DFT results

Within PBEsol, Fr2Na3Br5 [No. 12] is found to have a cell volume per atom of 35 Å³ per atom.
A (10-11)-oriented surface of Ag5Al2 [No. 166] (film thickness 10.0 Å) was studied in r²SCAN+D3(BJ)-ATM (remark: doubtful: the cells may differ in a second way, such as a distortion that only some of them made, so their differences needn't come from the stated change), where its electron work function equals 4.2 eV.